DFT results

Within r2SCAN+rVV10, ordered SnTe₀.₆₂₅S₀.₃₇₅ (No. 8) is found to have an effective mass of electrons of 0.18 m_0.